[r2SCAN+rVV10] C₂₀H₁₈Cr (space group P2₁/c, No. 14): mean Bader basin volume (Cr) = 13.8 Å³, mean Bader basin volume (C) = 11.2 Å³, mean Bader basin volume (H) = 7.0 Å³
[r2SCAN+rVV10] C10H12S4 (space group P-1): mean Bader basin volume (C) = 9.7 Å³, mean Bader basin volume (H) = 6.4 Å³, mean Bader basin volume (S) = 23.8 Å³
[r2SCAN+rVV10] C₁₀H₈CoN₂S₂ (space group C2/c, No. 15): mean Bader basin volume (N) = 13.4 Å³, mean Bader basin volume (H) = 6.2 Å³, mean Bader basin volume (Co) = 12.2 Å³, mean Bader basin volume (C) = 10.8 Å³, mean Bader basin volume (S) = 30.3 Å³
[r2SCAN+U+rVV10] Ra₂NiCl₆ (radium nickel chloride) (space group Fm3̄m, No. 225): mean Bader basin volume (Ra) = 29.4 Å³, mean Bader basin volume (Ni) = 9.6 Å³, mean Bader basin volume (Cl) = 26.4 Å³
[r2SCAN+U+rVV10] ordered TiI₁.₅Br₀.₅ (space group Pmn2₁, No. 31): mean Bader basin volume (Ti) = 13.5 Å³, mean Bader basin volume (I) = 44.4 Å³, mean Bader basin volume (Br) = 37.2 Å³
[r2SCAN] intermetallic La₃Rh₈In (space group R3m, No. 160): mean Bader basin volume (La) = 19.3 Å³, mean Bader basin volume (Rh) = 17.9 Å³, mean Bader basin volume (In) = 18.4 Å³
[r2SCAN] CaMgCu₂Ge₂ (calcium magnesium copper germanide) (space group P3̄m1, No. 164): mean Bader basin volume (Ca) = 14.1 Å³, mean Bader basin volume (Mg) = 5.6 Å³, mean Bader basin volume (Cu) = 17.9 Å³, mean Bader basin volume (Ge) = 25.4 Å³
[r2SCAN] ZrCoGa (space group P-62m): mean Bader basin volume (Zr) = 13.9 Å³, mean Bader basin volume (Co) = 16.3 Å³, mean Bader basin volume (Ga) = 16.3 Å³